Simulation summary

r²SCAN+rVV10 gives C₃H₁₀Br₃NSn in P2₁, monoclinic a calculated lowest direct bandgap of 2.81 eV and a calculated Eg^SOC of 2.60 eV.

r²SCAN+U+rVV10 gives LiMnCl₄ in P1̄, triclinic a calculated lowest direct bandgap of 1.38 eV.

r²SCAN+rVV10 gives Cs₃Nd₂TbTe₆ in C2/m, monoclinic (remark: 4f levels left out) a calculated lowest direct bandgap of 2.02 eV, a calculated Eg^SOC of 1.21 eV and a calculated spin-orbit-corrected direct band-gap energy of 1.90 eV.

HSE06 predicts that SrLaAgS₃ in Pnma, orthorhombic has a calculated lowest direct bandgap of 2.57 eV and a calculated Eg^SOC of 2.55 eV.

HSE06 gives C12H12N2S2 in P21/c a calculated lowest direct bandgap of 3.86 eV and a calculated Eg^SOC of 3.68 eV.

HSE06 predicts that AgRhS₂ in P2₁/m, monoclinic has a calculated lowest direct bandgap of 1.96 eV and a calculated Eg^SOC of 1.62 eV.

HSE06 predicts that NH4BeF3 in P21/c has a calculated lowest direct bandgap of 9.22 eV and a calculated Eg^SOC of 9.19 eV.

HSE06 gives C₃H₆Cl₄N₃O₂P₃ in Cmc2₁, orthorhombic a calculated lowest direct bandgap of 5.77 eV and a calculated Eg^SOC of 5.77 eV.